Calculated properties

Be-doped rock-salt MgO (4 Be replacing Mg in 16 formula units), one quasi-random cell, (001) film clamped to the lattice of NbN, space group P1, pseudocubic axes a ≤ b | PBEsol (remark: not checked against measurements; the rock-salt cell is far from its ideal form; includes local shifts around the defects) | mean polar displacement Δ_Mg along a: 0.050 angstrom | average b-axis polar displacement of magnesium atoms: 0.032 angstrom | c component of the average Mg polar displacement: 0.058 angstrom